r²SCAN run on Al2NiLu in Cmcm, (001) facet, 13.5 Å thin film finished: mean distance to the nearest neighbour = 2.493 Å, distance between the film's outermost nuclei = 12.66 Å, shortest distance between two atoms = 2.387 Å
r²SCAN run on Ag2PbTe3 in Cm finished: density of states within about 0.4 eV of the Fermi level = 0.413 states/eV per atom
r2SCAN+rVV10 run on VInCsCl6 in P312, (11-20) facet, 13.0 Å thin film (remark: not the ground state) finished: magnetic moment = 0.33 μB per atom
HSE06 run on Z phase (CrNbN), (101) facet, 11.1 Å thin film finished: calculated band gap = 0.00 eV
r2SCAN+rVV10+SOC run on Hf2RhZn in P4/mmm, (110) surface, 4.6 Å film (remark: doubtful: it includes the strain energy of another functional's geometry) finished: surface energy = 2.05 J/m²
PBEsol+SOC run on magnesium oxide, vanadium on the Mg site, 1 of 27 replaced finished: calculated gap between filled and empty levels = 0.955 eV
r²SCAN run on Ga4PAs2Sb in P-42m finished: lattice constant a = 5.734 Å, lattice constant c = 5.726 Å
r2SCAN+D3(BJ) run on ZnHg2S3 in Cmc2_1 finished: calculated band gap = 0.67 eV